DFT results

Formula  Space group  System  Functional  Remark  Electron effective mass [electron masses]  measured
HgSb4  P21/c, monoclinic  -  PBE  doubtful: the gap is so narrow that the bands may be inverted  0.32  -
Mg3Zn2O5  R-3m, rhombohedral  at 8 GPa  PBE  -  0.33  -
baddeleyite-type hafnium oxide  -  -  r2SCAN  -  1.35  -
W3MoSe8  Imm2  -2.25% biaxial strain in the (010) plane, other dimensions held  TPSS  doubtful  0.39  -
In3PAs2  Imm2, orthorhombic  -  r2SCAN+rVV10  -  0.03  -
Si5GeP8  Cc, monoclinic  -  r2SCAN  -  0.44  -
Y2ScAlO6  P4/mmm  at 10 GPa  PBEsol  -  0.46  -
MnTi2SnO6  R3, rhombohedral  -  PBE  doubtful  2.41  -
Pb2F2ClBr  P4mm, tetragonal  -1.5% uniaxial strain along [100]  optB86b-vdW  -  0.46  -
Sr2AlTaO6 (strontium aluminum tantalate)  P4/mmm, tetragonal  +1.5% biaxial strain in the (001) plane, other dimensions held  SCAN  doubtful  0.44  -
willemite-II silicon nitride  I-43d, cubic  -  PBEsol  doubtful: the k-points may have missed a band edge, or a crossing of bands  0.77  Si3N4 (amorphous): electron mass 0.5 m_e (film, approximate value)
RbBe2BO3F2  R32, rhombohedral  -  mBJ  -  0.65  -